ordered SnZr0.5Ti0.5O3 (Pmm2, no. 25) was studied in DFT-PBE (remark: without LO-TO splitting), where its ω_max(Γ) equals 779 cm^-1.